With r2SCAN+rVV10, we obtain for hexagonal Cs3SbO3 (#173) a heat of formation of -1.6 eV/atom.
With r2SCAN meta-GGA, we obtain for orthorhombic NiNa2CsO3 (#59) a heat of formation of -1.3 eV/atom.
With r2SCAN meta-GGA, we obtain for monoclinic Mn2NiRaO6 (#8) a heat of formation of -2.1 eV/atom.
Calculations on triclinic VFe3O6 (#2) with r2SCAN+U yield a heat of formation of -1.9 eV/atom.